Within r²SCAN ΔSCF on r²SCAN+rVV10 geometries, an F atom (bonded to 2 Hf of the surface) of reacted MoF6 (split into F5Mo (on O) and F (on Hf)) on aminated monoclinic HfO₂(001) (bridging NH₂: 3.8 nm⁻², bridging OH: 3.8 nm⁻²) (surface coverage 0.95 nm⁻²) (remark: not checked against measurements; the surface is metastable, as it has a lower form; other products may be lower) is found to have a ΔBE(F 1s) vs. F bonded to Mo in MoF₆(g) of -3.63 eV, an initial-state component of the F 1s binding energy shift with respect to F bound to Mo in gaseous MoF₆ of -2.67 eV and a F 1s core-level shift minus its initial-state part, relative to F bonded to Mo in gas-phase MoF₆ of -0.96 eV.